DFT results

| compound | symmetry | system | theory | remark | formation energy [eV] |
|---|---|---|---|---|---|
| Mo4SSe7 | P3m1, no. 156 | neutral missing Mo atom (site 2 of 4), vs. pure elements, 36 atoms/cell | PBE+D2 | doubtful: it includes the strain energy of another functional's geometry | 5.39 |
| Mg | Fm-3m | neutral N interstitial, 27-atom cell, from the pure elements | PBE | doubtful: it includes the strain energy of another functional's geometry | -1.49 |